DFT results

Cd4TaNbN6 in C2
functional: r2SCAN meta-GGA
remark: doubtful
mean electronic relative permittivity: 7.594
long-wavelength refractive index (mean over directions): 2.756

Al2 Au1 Na1 Se4 in I-4
functional: N12
remark: doubtful
mean electronic relative permittivity: 6.608
long-wavelength refractive index (mean over directions): 2.571